Calculated properties

With r2SCAN, with independent particles, we obtain for TiGe4O10 (space group P-1) (gap: own, wavelength: 633, pitch: 285, height: 316) a film's refractive index n at 633 nm of 2.21 and a film's extinction coefficient k at 633 nm of 0.00.